Simulation summary

We ran r2SCAN on La9Ni2In3 [P-3m1] and found that its energy of formation is -0.34 eV per atom.
We ran r2SCAN on Ba3MgSi2O8 [P-3] and found that its energy of formation is -3.22 eV per atom.